Computed values

| crystal | symmetry | system | method | result |
|---|---|---|---|---|
| tetragonal MgSc₄Al₅ | P4/mmm | - | PET-OMAD-S (machine-learned potential) | volume 18.8 Å³/atom |
| (10-11)-oriented rhombohedral La₄ZnAl₂ surface | R-3m | 13.4 Å film | r2SCAN | work function 2.97 eV |
| (100)-oriented tetragonal Ba₂Sr₂P₂O surface | I4/mmm | 4.8 Å film | r2SCAN | surface energy 0.60 J/m2 |
| orthorhombic LaAuZn₂Si | Imm2 | - | WC | density of states within about 0.2 eV of the Fermi level 0.361 states/eV per atom |